Calculated properties

1. ordered ZrBr1.5Cl0.5 in Cm, no. 8: r2SCAN+rVV10 magnetic moment per atom 0.00 μB/atom
2. MoTiC2 in R-3m, no. 166: r2SCAN calculated density 6.85 g/cm³, energy of cohesion 6.91 eV atom⁻¹, electronic density of states at the Fermi level N(E_F) 0.31 per eV per atom